Computed values

- MoS₂ (3 layers, stacked AbA BcB CaC), atomic planes listed from the bottom, A/B/C for anions and a/b/c for cations: HSE06 on r2SCAN+rVV10 geometries (remark: not checked against measurements) valence band maximum relative to the vacuum above (at Γ) -5.875 eV, share of the valence band maximum on layer 1 from the bottom 16 %, share of the valence band maximum on layer 2 from the bottom 57 %, share of the valence band maximum on layer 3 from the bottom 26 %, conduction band minimum relative to the vacuum above (at K) -4.317 eV, share of the conduction band minimum on layer 1 from the bottom 100 %
- 5-layer stack of WSe2 in AbA BcB CbC AcA CaC stacking, atomic planes listed from the bottom, A/B/C for anions and a/b/c for cations: LDA (remark: not checked against measurements) valence band maximum relative to the vacuum above -5.021 eV, conduction band minimum relative to the vacuum above -4.072 eV
- 5-layer stack of BN in Ab Ca Ab Bc Ca stacking, atomic planes listed from the bottom, A/B/C for anions and a/b/c for cations: LDA (remark: not checked against measurements) valence band maximum relative to the vacuum above -5.738 eV, conduction band minimum relative to the vacuum above -1.800 eV
- 5-layer stack of WS2 in AbA BcB CaC AcA CaC stacking, atomic planes listed from the bottom, A/B/C for anions and a/b/c for cations: rev-vdW-DF2 (remark: not checked against measurements) valence band maximum relative to the vacuum above -5.383 eV, conduction band minimum relative to the vacuum above -4.319 eV